Simulation summary

Formula; Space group; System; Functional; Result
monoclinic Li2NiO3; C2/m, No. 12; -; Boltzmann equation in r2SCAN+U; "mean lattice thermal conductivity at 300 K by the Boltzmann equation in r2SCAN+U 12.37 W/(m K); share of the lattice thermal conductivity that is tunnelling between modes at 300 K by the Boltzmann equation in r2SCAN+U 5 %"
RaBaNi2O6; P-6m2; temperature: 300; Boltzmann equation in r2SCAN+U; "mean lattice thermal conductivity at 300 K by the Boltzmann equation in r2SCAN+U 15.40 W/(m K); share of the lattice thermal conductivity that is tunnelling between modes at 300 K by the Boltzmann equation in r2SCAN+U 2 %"
trigonal Cs2LiCoF6; P-3m1, No. 164; -; Boltzmann equation in r2SCAN+U; "mean lattice thermal conductivity at 300 K by the Boltzmann equation in r2SCAN+U 1.59 W/(m K); lattice thermal conductivity in its worst direction at 300 K by the Boltzmann equation in r2SCAN+U 1.16 W/(m K); ratio of the best direction's lattice thermal conductivity to the worst's at 300 K by the Boltzmann equation in r2SCAN+U 2.12"